Simulation summary

According to HSE12, a Ga2Mn5Zn(100) slab in I4/mmm, no. 139 (9.4 Å film) has a magnetic moment of 2.38 μB per atom.